Computed values

Q: What does r2SCAN meta-GGA give for Ga6Al2In4As3Sb9 (Cm)?
A: The energy of mixing from Ga2Al2AsSb3 and Ga2In2AsSb3 in the R3m structure is -2.286 meV/atom.